First-principles data

Nb5W (Cmmm) | r2SCAN meta-GGA | D(E) averaged from about 0.2 eV below to about 0.2 eV above E_F: 1.213 states/eV per atom
CaRuNiGa2 (I-4m2) | HSE06 hybrid DFT | D(E) averaged from about 0.2 eV below to about 0.2 eV above E_F: 0.171 states/eV per atom | polycrystalline shear modulus in the Voigt-Reuss-Hill approximation: 43.11 GPa | VRH Young's modulus: 110.8 GPa | elastic constant C11: 156.0 GPa | elastic constant C12: 51.92 GPa | elastic constant C13: 58.27 GPa
Y2ZnIn (P4/mmm), ε_[001] = -1.2%, uniaxial | HSE06 hybrid DFT | D(E) averaged from about 0.2 eV below to about 0.2 eV above E_F: 0.506 states/eV per atom | Fermi velocity averaged over the Fermi surface: 4.751 10⁵ m/s | strain energy per atom: 0.855 meV per atom | σ_uniaxial (tensile > 0): -0.926 GPa
VWIr2 (Cmmm) | TPSS | D(E) averaged from about 0.2 eV below to about 0.2 eV above E_F: 0.782 states/eV per atom | Fermi velocity averaged over the Fermi surface: 4.841 10⁵ m/s
BaAu2AgZn2 (P-3m1) | HSEsol | D(E) averaged from about 0.2 eV below to about 0.2 eV above E_F: 0.320 states/eV per atom
Ca4Pt (Pm-3m) | SCAN+rVV10 | D(E) averaged from about 0.2 eV below to about 0.2 eV above E_F: 0.623 states/eV per atom
NbPdGe (P63/mmc) | GGA-PBEsol | D(E) averaged from about 0.2 eV below to about 0.2 eV above E_F: 0.610 states/eV per atom | polycrystalline shear modulus in the Voigt-Reuss-Hill approximation: 65.49 GPa | VRH Young's modulus: 176.6 GPa | elastic constant C11: 308.0 GPa | elastic constant C12: 174.8 GPa | elastic constant C13: 134.7 GPa
MoPt2Cu (Pmmm) | GGA-PBEsol | D(E) averaged from about 0.2 eV below to about 0.2 eV above E_F: 0.735 states/eV per atom | Fermi velocity averaged over the Fermi surface: 4.443 10⁵ m/s | polycrystalline shear modulus in the Voigt-Reuss-Hill approximation: 116.9 GPa | VRH Young's modulus: 305.9 GPa | orientationally averaged unscreened plasma frequency: 5.953 eV | directionally averaged resistivity–mean free path product: 8.018 10⁻¹⁶ Ω m²
CsAgAsCl6 (C2), +1% strain along [001], no Poisson relaxation | GGA-PBEsol (remark: doubtful: the average over energy may be far from the value at the Fermi level itself, and can even change the other way) | D(E) averaged from about 0.2 eV below to about 0.2 eV above E_F: 0.576 states/eV per atom
IrRhCuSi (F-43m) | GGA-PBEsol | D(E) averaged from about 0.2 eV below to about 0.2 eV above E_F: 0.351 states/eV per atom | Fermi velocity averaged over the Fermi surface: 6.120 10⁵ m/s | polycrystalline shear modulus in the Voigt-Reuss-Hill approximation: 92.01 GPa | VRH Young's modulus: 247.9 GPa | elastic constant C11: 375.2 GPa | elastic constant C12: 218.4 GPa
platinum digermanide (PtGe2) (Pnnm), biaxial ε_∥ = -2%, (001) plane | GGA-PBEsol | D(E) averaged from about 0.2 eV below to about 0.2 eV above E_F: 0.411 states/eV per atom | strain energy per atom: 11.06 meV per atom | ⟨σ_∥⟩ (tension positive): -4.465 GPa
FeRhCoSi (F-43m), +2% uniaxial strain along [001], other dimensions held | r2SCAN meta-GGA | D(E) averaged from about 0.2 eV below to about 0.2 eV above E_F: 0.606 states/eV per atom | Fermi velocity averaged over the Fermi surface: 3.716 10⁵ m/s | spin polarization near E_F: -48.10 % | largest on-site spin moment: 3.284 μB | strain energy per atom: 3.873 meV per atom | σ_uniaxial (tensile > 0): 5.102 GPa
RuNiRh (I4mm) | rev-vdW-DF2 | D(E) averaged from about 0.2 eV below to about 0.2 eV above E_F: 1.378 states/eV per atom | Fermi velocity averaged over the Fermi surface: 3.394 10⁵ m/s
Hf3TiCN3 (Pmmm) | r2SCAN meta-GGA | D(E) averaged from about 0.2 eV below to about 0.2 eV above E_F: 0.358 states/eV per atom
BaCu2As2 (P4/mmm) | HSE06 hybrid DFT | D(E) averaged from about 0.2 eV below to about 0.2 eV above E_F: 0.306 states/eV per atom
Ca3Zn (Pm-3m) | GGA-PBEsol | D(E) averaged from about 0.2 eV below to about 0.2 eV above E_F: 1.284 states/eV per atom